Calculated properties

InSbTe3 [P2/m], freestanding sheet, 1-layer slab by r2SCAN+D3(BJ) (remark: doubtful) => electron work function 5.3 eV
monoclinic CaGe2O5, substitutional C impurity at the Ge site (C_Ge) (6-fold site), 1 in every 8 substituted by r2SCAN+D3(BJ) => theoretical widest band gap in the vicinity of the Fermi level 3.039 eV, theoretical HOMO-LUMO gap 3.039 eV
SrPdGa2Si [C2] by r²SCAN => B0 81 GPa
KTlTe5 [Cm], neutral Te interstitial, 28-atom cell, from the pure elements by GGA-PBEsol => energy of formation 1.0 eV
Ti3TaCoAl5 [P4mm], neutral Al antisite on the Ti site (Al_Ti) (site 2 of 3), 40-site supercell, all Δμ = 0 relative to the elemental phases by PET-MAD-S 1.6 (machine-learned potential) => energy of formation 0.3 eV
Ba2Sr2Cu [P4/mmm], neutral vacancy on the Ba sublattice (V_Ba) (12-fold site), calculated in a cell of 30 atoms by r²SCAN => density of electronic states g(E) within roughly 0.4 eV on either side of the Fermi level 1.054 states/eV per atom
Hf5Zr2N2 [C2/m], (010) slab, film thickness 8.8 Å by GGA-PBEsol => density of electronic states g(E) within roughly 0.2 eV on either side of the Fermi level 0.867 states/eV per atom
SrCaZn2Si2 [P-3m1], neutral Si interstitial, 24-atom cell by r²SCAN => displacement d_max of the most displaced host atom 1.292 Å
SrAg2Te2 [P-3m1], (10-11) slab, film thickness 10.6 Å by GGA-PBEsol => ionization potential 4.3 eV
A15 V3Au [Pm-3n] by r2SCAN+SOC => density of electronic states g(E) within roughly 0.4 eV on either side of the Fermi level 1.334 states/eV per atom
YGeS [P4/nmm], (100) slab, film thickness 11.2 Å by HSE => electron work function 4.3 eV
Sr4Hf3TiO12 [P-1], neutral vacancy on the O sublattice (V_O) (site 1 of 6), calculated in a cell of 40 atoms by r²SCAN => displacement d_max of the most displaced host atom 0.122 Å